First-principles data

Calculations on a cubic InSb(100)/scheelite-type HfGeO4(001) junction with r²SCAN+rVV10 with HSE06 band edges yield an Ev(film) - Ev(substrate) of 4.36 eV and an Ec(film) - Ec(substrate) of -1.79 eV.

Calculations on hexagonal YCu5(11-21) deposited on cubic Fe(100) with r²SCAN+rVV10 yield an interfacial work of separation of 3.27 J m-2, a minimum atom–atom distance between film and substrate of 2.38 Å and a contact potential difference Φ(film) − Φ(substrate) of 0.12 eV.

With HSE06 + spin-orbit coupling, we obtain for the AlxGa1−xSb (x = 0.625)/InAs heterojunction on a (110) In0.25Ga0.75Sb substrate (remark: a layer has next to no gap) an Ec(second layer) - Ec(first layer) of -1.406 eV, an Ev(first layer) - Ev(second layer) of 0.298 eV, a theoretical Eg(first layer) of 1.135 eV and a theoretical Eg(second layer) of 0.027 eV.

With r²SCAN with HSE06 band edges, we obtain for a film of crystalline MoZrC2 on a-Al2O3, with 4.5 interfacial O atoms per nm² (remark: a learned potential made the glass; doubtful) a p-type Schottky barrier height of 4.054 eV.